{"formula": "polar orthorhombic HfO2", "sg": "Pca2_1", "case": "N replacing O, on O bonded to 3 Hf at 2.10 Å on average, magnetization 1 μB per cell at charge +2 and 0 μB per cell at charge +1, not the lowest-energy form at charge +2", "xc": "DD-r²SCAN", "transition level above valence band (+2/+1) [eV]": 1.95, "transition level below conduction band (+2/+1) [eV]": 4.93}
{"formula": "ZnGaInO4", "sg": "P2/m", "case": "Zn–Sn complex (Zn_{Ga}–Sn_{In}), cation-ordered structure, In site coordinated by 6 O, average distance 2.19 Å, total magnetic moment 1 μB for q = +1 and 0 μB for q = 0", "xc": "DD-r²SCAN", "transition level above valence band (+1/0) [eV]": 1.02, "transition level below conduction band (+1/0) [eV]": 3.07}
{"formula": "zinc-blende InP", "sg": "F-43m", "case": "As on In's site, net spin 1 μB at charge +1 and 0 μB at charge 0", "xc": "DD-r²SCAN", "transition level above valence band (+1/0) [eV]": 0.92, "transition level below conduction band (+1/0) [eV]": 0.56}
{"formula": "ZnMgO2", "sg": "Pmc2_1", "case": "S replacing O, ordered alloy structure, 2a position with a local environment of 2 Mg and 2 Zn, site–neighbour distances averaging 1.98 Å", "xc": "DD-RSH-CAM", "remark": "the host's gap may be too wide", "transition level above valence band (+4/+2) [eV]": 1.28, "transition level below conduction band (+4/+2) [eV]": 4.45, "transition level above valence band (+2/0) [eV]": 1.96, "transition level below conduction band (+2/0) [eV]": 3.78}
{"formula": "α-quartz SiO2", "sg": "P3221", "case": "Zr on Si's site next to a vacancy of O, net spin 0 μB at charge 0 and 1 μB at charge -1", "xc": "DD-r²SCAN", "transition level above valence band (0/-1) [eV]": 8.45, "transition level below conduction band (0/-1) [eV]": 2.13}
{"formula": "extra germanium atom in organosilicate glass (SiCOH) with one methyl group per three Si", "case": "ground-state site in each structural model, averaged over models", "xc": "HSE06 on r²SCAN geometries", "remark": "not checked against measurements; the glass is a bond-switching model", "transition level above valence band (+2/+1) [eV]": 2.61, "transition level above valence band (+1/0) [eV]": 2.75}
{"formula": "3C-SiC", "sg": "F-43m", "case": "Mn on Si's site, net spin 2 μB at charge +1 and 3 μB at charge 0", "xc": "HSE06", "transition level above valence band (+1/0) [eV]": 1.14, "transition level below conduction band (+1/0) [eV]": 1.08}
{"formula": "2H-AlN", "case": "vacancy–Be complex (V_{N}–Be_{Al}), spin state with total moment 0 μB for defect charge 0 and 1 μB for defect charge -1", "xc": "HSE06", "transition level above valence band (0/-1) [eV]": 5.09, "transition level below conduction band (0/-1) [eV]": 0.51}
{"formula": "MgZn3Se4", "sg": "P-43m", "case": "Sb on Mg's site, an ordered alloy", "xc": "G₀W₀@r²SCAN + r²SCAN relaxation energies", "remark": "the host's gap may be too narrow; not converged with the cell's size; not checked against measurements", "transition level above valence band (+2/+1) [eV]": 0.75, "transition level above valence band (+1/0) [eV]": 2.35, "transition level above valence band (0/-1) [eV]": 2.69}
{"formula": "wurtzite GaN", "case": "Mg–Be complex (Mg_{Ga}–Be_{Ga}), spin state with total moment 1 μB for defect charge -1 and 0 μB for defect charge -2", "xc": "HSE06", "remark": "the pair isn't bound at some charges", "transition level above valence band (-1/-2) [eV]": 0.93, "transition level below conduction band (-1/-2) [eV]": 2.28}
{"formula": "luzonite AlGa3As4", "case": "Mn interstitial, alloy with ordered site occupancies", "xc": "HSE06", "remark": "a lower state may be missing; less sure for a partly filled d or f shell; this method missed its lab check", "transition level above valence band (+2/+1) [eV]": 1.25, "transition level below conduction band (+2/+1) [eV]": 0.43}
{"formula": "InAl3P4", "sg": "P-43m", "case": "interstitial Mn, an ordered alloy", "xc": "HSE06", "remark": "a lower state may be missing; less sure for a partly filled d or f shell; the host's gap may be too narrow; this method missed its lab check", "transition level above valence band (+2/+1) [eV]": 1.57, "transition level below conduction band (+2/+1) [eV]": 0.83, "transition level above valence band (+1/0) [eV]": 2.22, "transition level below conduction band (+1/0) [eV]": 0.18}